Calculated properties

1. non-crystalline In-Zn oxide of metal composition In:Zn = 1:1, In atom (bonded to 4 O; 3.74 Å from the defect) at an O vacancy (charge 0; the missing O was bonded to 3 In and 1 Zn; nearest metals Zn at 1.6 Å, In at 2.0 Å, In at 2.0 Å, In at 2.9 Å and In at 3.1 Å): LAK on r2SCAN geometries (remark: such values missed their lab check, which had only other elements; a learned potential made the glass) quadrupole coupling C_Q of ¹¹⁵In 245 MHz
2. non-crystalline In-Ga oxide of metal composition In:Ga = 2:1, In atom (bonded to 6 O; 2.85 Å from the defect) at interstitial H (charge +1; as a hydroxyl; nearest metals In at 2.5 Å, Ga at 2.6 Å, In at 2.6 Å, Ga at 2.8 Å and In at 2.8 Å): LAK on r2SCAN geometries (remark: such values missed their lab check, which had only other elements; a learned potential made the glass; the sign means little, as η is near 1) quadrupole coupling C_Q of ¹¹⁵In -229 MHz
3. non-crystalline In-Ga oxide of metal composition In:Ga = 3:1, In atom (bonded to 6 O; 3.62 Å from the defect) at an O vacancy with one H 3.6 Å away (charge -1; as H on metal; the missing O was bonded to 3 In and 1 Ga; the metals nearest to the vacant site are Ga at 1.3 Å, In at 1.7 Å, In at 2.6 Å, In at 2.6 Å and In at 3.7 Å): HSE06 on r2SCAN geometries (remark: such values missed their lab check, which had only other elements; a learned potential made the glass; metals trap two of the electrons, and in HSE06 such forms are almost never as stable as charge +1) quadrupole coupling C_Q of ¹¹⁵In -129 MHz
4. non-crystalline In-Zn oxide of metal composition In:Zn = 2:1, In atom (with a share of the trapped electrons; neighbours O at 2.14, 2.15, 2.18 and 2.39 Å; nearest metal In at 2.98 Å; 2.41 Å from the defect) at interstitial H (charge -1; as a hydroxyl; nearest metals In at 2.4 Å, In at 2.5 Å, Zn at 2.6 Å, In at 2.7 Å and In at 2.8 Å): HSE06 on r2SCAN geometries (remark: such values missed their lab check, which had only other elements; a learned potential made the glass; it may ionize in a larger cell; metals trap two of the electrons, and in HSE06 such forms are almost never as stable as charge +1; includes a lasting rearrangement of the glass; the sign means little, as η is near 1) quadrupole coupling C_Q of ¹¹⁵In -186 MHz, field-gradient asymmetry η 1